Computed values

Calculations on Y5BSe4 in I4/m, no. 87 with optB88-vdW yield a DOS within ~0.4 eV of EF of 0.346 states/eV per atom.